First-principles data

With r2SCAN+D3(BJ), we obtain for Zr2SnPtSe8 (P3m1) (+2% biaxial strain in the (0001) plane) a volume of 25.2 Å³ per atom.